Calculated properties

r2SCAN+rVV10 predicts that half-Heusler YNiSb(100) covered by cubic SrSe(100) has a work of separation of 1.45 J/m², a shortest distance across of 2.65 Å and an interface dipole of -1.44 eV.
r2SCAN+rVV10 gives Fm-3m ScN(100) on Fm-3m SrO(100) a work of separation of 0.572 J/m², a shortest distance across of 2.14 Å and an interface dipole of 1.28 eV.